formula, space group, case, measured, functional, remark, result
FeBi2O6, P42/mnm, "As substituting for Bi, 1 in 8", -, GAM, doubtful: it includes the strain energy of another functional's geometry, substitution energy -0.15 eV
Sb6S2Te7, P-1, -, -, HSE06+D3(BJ), -, calculated HOMO-LUMO gap 0.129 eV
Al2CuO4, I41/amd, "gold replacing copper, 1 in 4", -, PBEsol+SOC, -, DOS within ~0.4 eV of EF 0.514 states/eV per atom; M_tot per cell 3.636 Bohr magnetons; largest on-site spin moment 0.640 Bohr magnetons; largest orbital moment magnitude on any atom 0.195 Bohr magnetons
W2Se3Te, -, sheet, -, hybrid DFT (HSE06), -, calculated largest gap near EF 0.319 eV; calculated HOMO-LUMO gap 0.319 eV
PdLa2O2, I4/mmm, -, -, AM05, -, effective mass of electrons 0.56 m0
Zr3C2O, C2/m, -, -, SevenNet-0 (machine-learned potential), -, G_Hill 103.3 GPa; VRH Young's modulus 267.0 GPa; polycrystalline Poisson's ratio ν (Hill average) 0.293; polycrystalline longitudinal sound velocity 7.243 km s⁻¹; transverse sound velocity vt of the polycrystalline aggregate 3.920 km s⁻¹; Debye temperature from elastic constants 555.0 K
In, I4/mmm, "vanadium substitutional, 1 in 32", -, DFT (r2SCAN), -, DOS within ~0.4 eV of EF 0.450 states/eV per atom; spin polarisation near the Fermi level 7.38 %; M_tot per cell 3.198 Bohr magnetons; largest on-site spin moment 3.163 Bohr magnetons
hexagonal HgO, -, "gold replacing mercury, 1 in 12", -, rev-vdW-DF2, -, M_tot per cell 0.991 Bohr magnetons; largest on-site spin moment 0.362 Bohr magnetons
VZr2NaF11, C2/m, -, -, r2SCAN+rVV10, -, largest on-site spin moment 2.425 Bohr magnetons
SnGeS2Se2, P1, -, -, r2SCAN+D3(BJ), doubtful, effective mass of electrons 0.39 m0
Zn2CaRb2SeS3, Cm, -, -, hybrid DFT (HSE06), -, mean atomic volume 26.2 Å³ per atom
MnSbS2Cl, Pnma, "(010) facet, 3.8 Å film", -, DFT (r2SCAN), not the ground state, largest on-site spin moment 4.389 Bohr magnetons
Rb2InBiBr6, R3, -, -, DFT-PBEsol, -, effective mass of electrons 0.34 m0
WTa6Ti, Pm-3, "hafnium replacing titanium, 1 in 4", -, rev-vdW-DF2, -, DOS within ~0.4 eV of EF 1.027 states/eV per atom
α-AlLiO2, -, -, "AlLiO2 (phase not stated): refractive index 1.624 (at 589 nm, in the basal plane)", AK13, -, "mean high-frequency relative permittivity 2.799; n_avg (long-wavelength limit, mean over directions) 1.673; signed birefringence (nε − nω) -0.063"
In2TiZr3Hf2, Fmmm, -, -, BEEF-vdW, -, DOS within ~0.4 eV of EF 1.041 states/eV per atom; enthalpy of mixing ΔH_mix from the P4/mmm end members HfTi2In and HfZr2In 13.79 meV/atom